ωB97M-V/SMD//B3LYP-D4 predicts that water-solvated Ti(OH)$_3$-NHTi(OH)$_3$ (unreacted, with the bond to be attacked shown as a dash) has a Ti-N Wiberg bond order (bond to the leaving group) of 0.47, an intrinsic atomic orbital charge on the central Ti of 1.41 e, an intrinsic atomic orbital charge on the leaving N of -0.95 e, a HOMO energy of -11.114 eV and a LUMO energy (may be a diffuse state) of 0.473 eV.